First-principles data

compound, space group, system, observed, method, result
SiGe, Imm2, -, -, r²SCAN, ρ_calc 3.922 g/cm^3; mean nearest-neighbour distance 2.388 Å; unit-cell edge length a 3.922 Å; cell parameter along the b axis 3.925 Å; c 16.62 Å; average nearest-neighbor distance at the 4-coordinate Si site 2.390 Å
tin carbide (SnC), #160, -, -, PBE, ρ_calc 6.603 g/cm^3; mean nearest-neighbour distance 2.201 Å; unit-cell edge length a 3.595 Å; c 96.93 Å; average nearest-neighbor distance at the 4-coordinate Sn site 2.202 Å
rock-salt MoN, -, -, "MoN (B1 (rock-salt), Fm-3m): a = 4.22 Å (sputtered film); MoN (hexagonal): density 9.2 g/cm³ (298 K)", r²SCAN, ρ_calc 8.998 g/cm^3; mean nearest-neighbour distance 2.165 Å; unit-cell edge length a 4.330 Å; shortest Mo nearest-neighbor distance 2.165 Å
zinc-blende GaP, F-43m, -2% uniaxial strain along [110], unstrained GaP (F-43m): density 4.129 g/cm³ (300 K), PBEsol, ρ_calc 4.194 g/cm^3; mean nearest-neighbour distance 2.342 Å; shortest Ga–X distance (X in the first shell) 2.342 Å; distance from gallium to the furthest atom in its first coordination sphere 2.355 Å; average strain perpendicular to the loading direction 0.458 %